{"formula": "MoPI", "sg": "P63mc", "case": "sheet, 5 layers", "xc": "PBE+D3(BJ)", "remark": "doubtful", "work function Φ [eV]": 5.20}
{"formula": "PtRu2GaAl2", "sg": "Cmmm", "case": "(100) surface, 6.4 Å film", "xc": "DFT (LDA)", "work function Φ [eV]": 4.90}
{"formula": "SrGa2In2", "sg": "Imm2", "case": "(010) surface, 4.9 Å film", "xc": "DFT (PBE)", "work function Φ [eV]": 3.82}
{"formula": "orthorhombic CaZrSi2(010) surface", "sg": "Amm2, orthorhombic", "case": "6.1 Å thick film", "xc": "DFT (r2SCAN)", "work function Φ [eV]": 3.78}
{"formula": "rhombohedral SbGaSe2Te", "sg": "R3m, rhombohedral", "case": "freestanding sheet, 3-layer", "xc": "DFT (PBE)", "remark": "doubtful", "work function Φ [eV]": 4.12}
{"formula": "orthorhombic RuVO4(100) surface", "sg": "Cmmm, orthorhombic", "case": "6.5 Å thick film", "xc": "DFT (PBEsol)", "work function Φ [eV]": 5.17}
{"formula": "orthorhombic TaMoC2(100) surface", "sg": "Imm2, orthorhombic", "case": "5.9 Å thick film", "xc": "DFT (PBEsol)", "work function Φ [eV]": 4.16}
{"formula": "orthorhombic PtPdSi2(010) surface", "sg": "Pmc2_1, orthorhombic", "case": "12.0 Å thick film", "xc": "DFT (PBEsol)", "work function Φ [eV]": 4.84}